{"formula": "Nb₂S₅Te₃W₂", "sg": "Pm, No. 6", "xc": "r2SCAN+D3(BJ)", "crystallographic density Dx [g/cm3]": 6.941, "avg. NN distance rNN [Å]": 2.506, "length of lattice vector a [Å]": 5.801, "unit-cell parameter b [Å]": 3.320, "cell length c [Å]": 13.64, "∠(a, c) of the conventional cell [°]": 92.75}
{"formula": "BN (110) surface", "sg": "F4̄3m, No. 216", "case": "slab thickness = 11.5 Å", "lab value": "BN (cubic, F-43m): electron affinity = -0.3 eV", "xc": "HSE06@PBE", "electron affinity χ [eV]": 3.64}
{"formula": "Se₄TiZr", "sg": "P2/m, No. 10", "case": "La substitutional on Zr (La_Zr), +2.4% (100) epitaxial strain, dopant fraction 1/4", "xc": "PBE+D3(BJ)", "energy of substitution [eV]": 0.22}
{"formula": "CSi₇", "sg": "P4̄m2, No. 115", "case": "P substitutional on Si (P_Si) (site 2 of 4), substituted fraction x = 1/28", "xc": "LAK", "near-Fermi-level density of states (DOS, window half-width ≈ 0.4 eV) [states/eV per atom]": 0.104}
{"formula": "AlB2N3", "sg": "I-4m2", "case": "(100) surface, 4.1 Å film", "xc": "PW91", "electron affinity χ [eV]": 5.19}
{"formula": "LaNiGa2", "sg": "Cmmm", "case": "(100) surface, 4.3 Å film", "xc": "DFT-PBE", "near-Fermi-level density of states (DOS, window half-width ≈ 0.2 eV) [states/eV per atom]": 1.101}
{"formula": "Mg4SiGe", "sg": "P4/mmm", "case": "(101) surface, 3.6 Å film", "xc": "DFT (LDA)", "calculated electronic band gap [eV]": 0.65}
{"formula": "AlIn₅Sb₆", "sg": "Pm, No. 6", "xc": "SevenNet-0 (machine-learned potential)", "bulk elastic modulus [GPa]": 39}
{"formula": "paraelectric ISSb", "sg": "Pnma, No. 62", "case": "neutral S-site vacancy (V_S), 24-atom supercell, referenced to the pure elements", "xc": "r2SCAN+D3(BJ)", "defect formation energy [eV]": 1.59}
{"formula": "HfNZr", "sg": "Pmn2₁, No. 31", "case": "Ta substitutional on Zr (Ta_Zr), substituted fraction x = 1/8", "xc": "DFT (LDA)", "near-Fermi-level density of states (DOS, window half-width ≈ 0.4 eV) [states/eV per atom]": 0.472}
{"formula": "MnSe", "sg": "R3̄m, No. 166", "case": "Sb substitutional on Se (Sb_Se), substituted fraction x = 1/14", "xc": "rSCAN", "remark": "doubtful", "total spin magnetic moment of the cell [μ_B]": 0.002, "largest local spin magnetic moment μ_spin [μ_B]": 4.280}
{"formula": "Na4Li2MnCl8", "sg": "I4/mmm", "case": "neutral Li-on-Na antisite, 30-atom cell", "xc": "DFT-PBE", "average nearest-neighbor outward relaxation at the defect site [Å]": -0.106, "maximum atomic displacement in the host lattice [Å]": 0.120}
{"formula": "fluorite-type Al₂Pt (110) surface", "case": "slab thickness = 10.4 Å", "xc": "DFT-r2SCAN", "surface energy per unit area [J m⁻²]": 1.49}
{"formula": "NbS₂Se₂Ta", "sg": "P3m1, No. 156", "case": "Br substitutional on Se (Br_Se) (site 1 of 4), with 8.33% bromine", "xc": "DFT-PBEsol", "remark": "doubtful", "near-Fermi-level density of states (DOS, window half-width ≈ 0.4 eV) [states/eV per atom]": 0.650}
{"formula": "Ag₄Bi₃Li₈Sb", "sg": "P4̄3m, No. 215", "xc": "MACE-MPA-0 (machine-learned potential)", "max. Γ phonon freq. (computed cell) [cm^-1]": 286.2}
{"formula": "beta-N₄Si₃ (0001) surface", "sg": "P6₃/m, No. 176", "case": "slab thickness = 4.4 Å", "lab value": "N4Si3 (amorphous): electron affinity = 2.1 eV", "xc": "DFT-PBEsol", "electron affinity χ [eV]": 4.59}
{"formula": "Hf₃N₈Pb₃", "sg": "Imm2, No. 44", "case": "C substitutional on N (C_N) (site 4 of 4), substituted fraction x = 1/16", "xc": "DFT-PBE", "remark": "doubtful", "energy of substitution [eV]": 3.27}
{"formula": "IMg₆Te₇Zn₂", "sg": "Cm, No. 8", "case": "two dopants in close proximity", "xc": "DFT-PBEsol", "minimum distance between the two iodine atoms [Å]": 6.118}
{"formula": "Al₃InN₄ (112̄0) surface", "sg": "P3m1, No. 156", "case": "slab thickness = 6.4 Å", "xc": "DFT (LDA)", "remark": "doubtful: it includes the strain energy of another functional's geometry", "surface energy per unit area [J m⁻²]": 1.92}
{"formula": "Hf4Zr2C5N", "sg": "Pm", "xc": "DFT-r2SCAN", "near-Fermi-level density of states (DOS, window half-width ≈ 0.4 eV) [states/eV per atom]": 0.140}
{"formula": "HfO₄Ti (100) surface", "sg": "P4̄2₁m, No. 113", "case": "slab thickness = 9.4 Å", "xc": "DFT (LDA)", "electron affinity χ [eV]": 4.95}
{"formula": "wurtzite AlP (112̄0) surface", "sg": "P6₃mc, No. 186", "case": "slab thickness = 5.8 Å", "xc": "DFT-PBEsol", "electron affinity χ [eV]": 4.55}
{"formula": "Pt₃Sc₂Si₂", "case": "(010)-oriented slab, thickness t ≈ 9 Å", "xc": "DFT-PBEsol", "work function φ [eV]": 3.80}
{"formula": "PtSe₂Te₂Ti", "sg": "Pm, No. 6", "case": "2D form, 1L", "xc": "r2SCAN+D3(BJ)", "remark": "doubtful", "work function φ [eV]": 4.36}